Simulation summary

Calculations on the (100) MgPdGa surface (I4mm, No. 107) (film thickness 4.9 Å) with PBEsol yield a work function of 4.11 eV. Calculations on a slab model of the (010) surface of TiCoAl<sub>4</sub> (film thickness ~10 Å, plane indexed on the ordered lattice, Si replacing the outermost Al atoms) with r2SCAN yield a work function of 4.49 eV. Calculations on the (001) Ti<sub>2</sub>W<sub>2</sub>C<sub>3</sub> surface (C2/m, No. 12) (film thickness 15.4 Å) with HISS yield a work function of 4.00 eV. With HSE06, we obtain for phosphorus on the arsenic site (P<sub>As</sub>) in a sheet of Ni<sub>5</sub>AsTe<sub>2</sub> (1 of 4 replaced) a work function of 4.45 eV. With HSE06, we obtain for the (010) surface of HfTaNiSi2 (C2/m) (5.7 Å film) a work function of 4.45 eV. Calculations on a slab model of the (001) surface of Y<sub>2</sub>Sb (≈8 Å thick, Y → Lu substitution at the outermost Y sites) with r2SCAN yield a work function of 2.67 eV. With PBEsol, we obtain for the (110) Hf<sub>4</sub>MnFe<sub>3</sub> surface (P4/mmm, No. 123) (film thickness 6.6 Å) a work function of 4.35 eV. With TASK, we obtain for lead on the antimony site (Pb<sub>Sb</sub>) in a sheet of Sb<sub>2</sub>Te<sub>3</sub> (antimony(III) telluride) (dopant: Pb, 25%) a work function of 5.14 eV.